DFT results

Compound; Space group; System; lab value; Theory; Remark; Result
Cl4LiMgRb; #107; -; -; rSCAN; -; volume 27 Å³/atom
CuZn5; #155; -; -; r²SCAN+rVV10; -; density of states within about 0.2 eV of the Fermi level 0.153 states/eV per atom
C6Si5Sn; #156; -; -; r²SCAN+D3(BJ); -; hole mass (harmonic mean over directions) 0.608 m_e
CuNaS; #216; -; -; DFT-r2SCAN; -; electron effective mass 0.14 m_e
CuLaS2; #51; -; -; MACE-MPA-0 (machine-learned potential); without LO-TO splitting; highest zone-center phonon 391 cm-1
SrGaPO; P3m1; -; -; mBEEF; -; electron effective mass 0.32 m_e
NbS3Se3W2; #8; -; -; GFN1-xTB (tight binding); -; volume 17 Å³/atom
C2InKO6; #148; (0001) plane strained biaxially by +1.6%, remaining dimensions unchanged; -; HISS; -; calculated band gap 6.5 eV
Ti6GaSn2; P-62m; -; -; DFT (LDA); -; formation energy -0.4 eV/atom
AuCl2K; #194; -; -; PET-MAD-S 1.6 (machine-learned potential); -; formation energy -1.3 eV/atom
Al2NP; #160; at a pressure of 7.5 GPa; -; DFT-r2SCAN; -; volume 14 Å³/atom
BaPtS6; #2; -; -; vdW-DF-cx; -; calculated band gap 1.4 eV
Se2Te; #166; -; -; r²SCAN+D3(BJ); -; volume 28 Å³/atom
Ge8Pb3Sn; #25; -; -; DFT-PBEsol; -; density of states within about 0.4 eV of the Fermi level 0.176 states/eV per atom
In3GaAlN5; R3m; -; -; DFT-PBEsol; without LO-TO splitting; highest zone-center phonon 759 cm-1
2H-WSe2; P63/mmc; at 1 GPa; WSe2 (2H, P63/mmc) at ambient pressure: smallest direct gap = 1.73 eV; vdW-DF; -; calculated smallest direct gap 1.359 eV
Al2C3GaZr6; #12; (001)-plane biaxial strain: -2%; -; DFT-r2SCAN; without LO-TO splitting; highest zone-center phonon 611 cm-1
PtSbTe; #31; -; -; N12; -; formation energy -0.4 eV/atom
B19 PtTi; #51; -; -; PET-OMat-S (machine-learned potential); -; formation energy -0.9 eV/atom
Al6GaP3As4; R3m; -; -; DFT-PBEsol; without LO-TO splitting; highest zone-center phonon 450 cm-1
MgCdZn2S4; Cm; +2.4% biaxial strain in the (001) plane; -; DFT-r2SCAN; -; "energy relative to the unstrained cell 6.668 meV/atom; mean in-plane stress, positive in tension 2.027 GPa"
Rh3YZr2; #123; -; -; DFT-HSE06; -; density of states within about 0.2 eV of the Fermi level 0.610 states/eV per atom
ordered Al0.75Ga0.25P0.5As0.5; #38; ε_[100] = -1.6%, uniaxial; -; DFT-r2SCAN; -; "lattice constant a 3.879 Å; lattice constant b 7.883 Å; lattice constant c 11.22 Å; density 3.508 g/cm³; mean distance to the nearest neighbour 2.390 Å; shortest distance from P to its first shell of neighbours 2.373 Å"
GeNiZr; #186; -; -; WC; -; calculated band gap 0.0 eV
Al3GaNP3; #38; -; -; DFT-HSE06; -; formation energy -0.6 eV/atom
InMg6Sn; #187; -; -; DFT-r2SCAN; -; "lattice constant a 6.277 Å; lattice constant c 5.204 Å; density 3.547 g/cm³; mean distance to the nearest neighbour 3.132 Å"
BaSrCrTaO6; F-43m; at 2 GPa; -; DFT-r2SCAN; not the ground state; magnetic moment 0.3 μB/atom
MgPt2Ta; #123; -; -; DFT-PBEsol; -; "density of states within about 0.2 eV of the Fermi level 0.365 states/eV per atom; mean Fermi velocity 6.695 10⁵ m/s; shear modulus (Hill average) 95.80 GPa; Young's modulus (Hill average) 244.3 GPa; elastic constant C11 343.0 GPa; elastic constant C12 84.18 GPa"
AsB4N2P; #156; at a pressure of 3 GPa; -; DFT (LDA); -; density of states within about 0.2 eV of the Fermi level 0.061 states/eV per atom
BaK2Mo2O8; #166; ε_[1-100] = +1%, uniaxial; -; DFT-r2SCAN; without LO-TO splitting; highest zone-center phonon 919 cm-1
SrC2; C2/c; on the lattice of BaC2; -; DFT-HSE06; -; "mean distance to the nearest neighbour 1.791 Å; mean distance from the Sr site to its 8 nearest neighbours 3.084 Å"
AuPdSi2Sr; #119; ε_[110] = +2.4%, uniaxial; -; LDA (VWN); -; density of states within about 0.2 eV of the Fermi level 0.447 states/eV per atom